DFT results

Crystal & Symmetry & Case & Method & Result \\
\hline
BaInAs & P3m1 & on the lattice of BaInSb & DFT (r2SCAN) & calculated minimum direct energy gap 0.933 eV \\
LaCO₃F & P6̄2m, No. 189 & sheared by +2.4% between the [0001] and [112̄0] axes & DFT (r2SCAN) & static εr 13.0 \\
CdIn2GeSbAs3 & Cm & - & SevenNet-l3i5 (machine-learned potential) & lowest zone-centre optic mode frequency (negative when imaginary) 47.01 cm^-1 \\
Na₂PbHgCl₆ & R3, No. 146 & +1.5% strain applied along the [11̄00] axis & HSEsol+SOC & calculated bandgap 3.14 eV \\